| Formula | System | Functional | d<sub>polar</sub>, anion average, referenced to fluorite sites [angstrom] |
|---|---|---|---|
| polar o-ZrO<sub>2</sub> with 6.25% of the cations replaced by Sr and 3.12% of the O sites left vacant as compensation | film orientation (001), 0% biaxial strain, Zr<sub>30</sub>Sr<sub>2</sub>O<sub>62</sub> simulation cell, one quasi-random structure | r2SCAN+rVV10 | 0.275 |
| tin-doped Hf<sub>0.5</sub>Zr<sub>0.5</sub>O<sub>2</sub> in the polar Pca2_1 phase, Sn on 6.25% of cation sites | film orientation (001), 0% biaxial strain, Hf<sub>15</sub>Zr<sub>15</sub>Sn<sub>2</sub>O<sub>64</sub> simulation cell, one quasi-random structure | r2SCAN+rVV10 | 0.280 |